{"formula": "a single Rh adatom on monolayer 1T-PtSe2", "case": "unreacted with the surface", "xc": "HSE06+D3(BJ)//r2SCAN+rVV10", "remark": "the same calculation in r2SCAN+rVV10 missed its lab check", "binding energy against the free atom (positive if bound) [eV]": 2.54}
{"formula": "single Mo adatom on Si(111), with one CH3 on each top Si atom", "case": "adsorption only, no surface reaction", "xc": "rev-vdW-DF2", "remark": "the same calculation in r2SCAN+rVV10 missed its lab check; an atom lies within the surface", "binding energy against the free atom (positive if bound) [eV]": 2.51}